Computed values

We ran a mean-field microkinetic model on optB88-vdW//rev-vdW-DF2 (worse than guessing on published processes) on thermal Ru ALD on Ru(0001) using (ethylbenzene)(1,3-butadiene)Ru(0) and O3 (doses: 10 Pa for 2 s then 100 Pa for 10 s, with 5 s purges, PhEt: ethylbenzene) (remark: this model missed its lab check; the precursor already loosens a ligand as it lands; the model has no sink for the precursor's carbon, so any that stays limits growth; no growth of Ru, with solid RuO2 favoured; that may be false, as this functional puts deposition too far uphill) and found that its net growth per cycle of ruthenium at a deposition temperature of 100 °C is 0.00 atoms/nm² and its net growth per cycle of ruthenium at a deposition temperature of 200 °C is 0.00 atoms/nm².